Computed values

tetragonal BeHgSn2As4 [I-42m]; DFT-r2SCAN; energy of formation: -0.15 eV/atom
Cu3Au-type HfIr3; optB88-vdW; energy of formation: -0.84 eV/atom
cubic Y2Rh6BC [Fm-3m]; DFT-HSE06; energy of formation: -0.88 eV/atom
Sc6As2PS3 [C2/m]; DFT-r2SCAN; energy of formation: -1.93 eV/atom